First-principles data

Crystal, Space group, Functional, Debye temperature (ΘD) [K], experiment
hcp Tl, -, HSEsol, 88.3, "Debye temperature = 78 K (calorimetric, limit T to 0 K)"
Gd₃Ga₅O₁₂ garnet, -, HSEsol, 520, Debye temperature = 520 K
1T-HfTe₂, -, r2SCAN0, 152, -
fluorite-type CoSi₂, Fm3̄m, PBE0, 530, "Debye temperature = 520 K (calorimetric, low-temperature specific heat)"